Simulation summary

- PtCo<sub>2</sub>Si<sub>2</sub> in P4/mbm: MACE-MPA-0 (machine-learned potential) bulk modulus 234 GPa
- quaternary Heusler MnRhCoSn in F-43m, (110) surface, 8.6 Å film: HSE06 work function 4.57 eV
- K<sub>3</sub>OBr in P4/mbm, (100) surface plane, d<sub>slab</sub> = 7.3 Å: LDA ionization potential 2.62 eV
- AlGa<sub>2</sub>In<sub>2</sub>P<sub>4</sub>Sb in Pm: vdW-DF2 (remark: doubtful: it includes the strain energy of another functional's geometry) formation energy -0.26 eV per atom